Simulation summary

amorphous Ga-Zn mixed oxide with a molar Ga-to-Zn ratio of 1:5, O atom (of those within 4 Å) whose 1s level changes most at an O vacancy (charge +2) | r2SCAN with half a core hole (remark: such values missed their lab check; a learned potential made the glass; some sites include a lasting rearrangement of the glass) | O K-edge XAS centroid (528–548 eV, 1 eV broadening, calibrated to the measured ZnO peak), averaged over the 5 sites bonded to 1 Ga and 2 Zn 538.89 eV | O K-edge XAS centroid (528–548 eV, 1 eV broadening, calibrated to the measured ZnO peak), averaged over the 12 sites bonded to 1 Ga and 3 Zn 538.89 eV | O K-edge NEXAFS centroid position (528 to 548 eV, broadened by 1 eV, energy axis calibrated on the experimental ZnO peak, mean of the 3 absorbing sites with a first coordination shell of 3 Zn) 538.90 eV | O K-edge NEXAFS centroid position (528 to 548 eV, broadened by 1 eV, energy axis calibrated on the experimental ZnO peak, mean of the 7 absorbing sites with a first coordination shell of 4 Zn) 538.87 eV | mean change in the oxygen K-edge X-ray absorption onset energy of the same atom on introducing the defect (29 sites) -0.25 eV | edge-onset shift ΔE in the O K-edge absorption spectrum versus the same atom in the defect-free host, lowest of 29 sites -1.02 eV
amorphous In-Ga-Zn-O (In:Ga:Zn = 1:3:6), O atom (of those within 4 Å) whose 1s level changes most at an O vacancy (charge +2) | LAK with a full core hole on r2SCAN geometries (remark: such values missed their lab check; a learned potential made the glass; some sites aren't minima in HSE06; most sites include a lasting rearrangement of the glass) | mean O K-edge centroid energy for 37 sites (528–548 eV window, 1 eV broadening, calibrated against the experimental ZnO peak) 538.51 eV | min E_centroid across 37 sites for O K-edge XAS (528–548 eV, 1 eV broadening, calibrated on the measured ZnO peak) 538.09 eV | center of gravity of the O K-edge absorption spectrum between 528 and 548 eV (broadened by 1 eV, calibrated against the measured peak of ZnO, highest of 37 sites) 539.01 eV | 1σ spread of the O K-edge absorption centroid over 37 sites 0.22 eV | O K-edge XAS centroid (528–548 eV, 1 eV broadening, calibrated to the measured ZnO peak), averaged over the 4 sites bonded to 2 Ga and 1 Zn 538.71 eV | O K-edge XAS centroid (528–548 eV, 1 eV broadening, calibrated to the measured ZnO peak), averaged over the 3 sites bonded to 2 Ga and 2 Zn 538.26 eV